[RPBE//rev-vdW-DF2] Ni(CH2CHCH2)2 adsorbed on Al-terminated NiAl(100) (remark: the same calculation in rev-vdW-DF2 missed its lab check on binding energies): adsorption Gibbs free energy ΔG_ads(T, p) at T = 200 °C and p = 10 Pa, harmonic approximation = -0.72 eV, adsorption Gibbs free energy ΔG_ads(T, p) at T = 300 °C and p = 10 Pa, harmonic approximation = -0.42 eV, adsorption Gibbs free energy ΔG_ads(T, p) at T = 400 °C and p = 10 Pa, harmonic approximation = -0.13 eV
[r2SCAN+rVV10//rev-vdW-DF2] AlH2(acac) adsorbed on Al/Cu-terminated θ-CuAl2(101), acac: acetylacetonate (remark: the same calculation in rev-vdW-DF2 missed its lab check on binding energies): adsorption Gibbs free energy ΔG_ads(T, p) at T = 200 °C and p = 10 Pa, harmonic approximation = -0.34 eV, adsorption Gibbs free energy ΔG_ads(T, p) at T = 300 °C and p = 10 Pa, harmonic approximation = -0.02 eV, adsorption Gibbs free energy ΔG_ads(T, p) at T = 400 °C and p = 10 Pa, harmonic approximation = 0.29 eV